Computed values

We ran r2SCAN+rVV10 on the reaction Ge-H* + WF6 → Ge-WF5* + HF (ligand exchange on a hydrogen-ended surface) on Ge(111):H with one H bonded to each outermost Ge (1.25 nm² cell) (remark: not checked against measurements) and found that its activation energy from the adsorbed state is 1.59 eV, its relative energy of the transition state (zero = separated reactants) is 1.34 eV, its reverse activation energy from the adsorbed products is 0.61 eV and its effective energy barrier including the desorption step (largest climb from any state to any later state) is 1.59 eV.
When the reaction O-AlMe2* + glycol → O-AlMe(OCH2CH2OH)* + CH4 (co-reactant's ligand exchange; following O-H* + AlMe3 → O-AlMe2* + CH4; the grafted Al is bonded to one O and one OH of the surface) on α-cristobalite SiO₂(101) surface with 4.9 single silanol groups/nm² (1.63 nm² cell) is calculated with HSE06-D3(BJ)//r2SCAN+rVV10 (remark: r2SCAN+rVV10 missed its lab check on barriers), the activation energy from the adsorbed state is 0.80 eV, the transition state energy E_TS referenced to the non-interacting reactants is -0.44 eV and the reverse activation energy relative to the adsorbed products is 1.27 eV.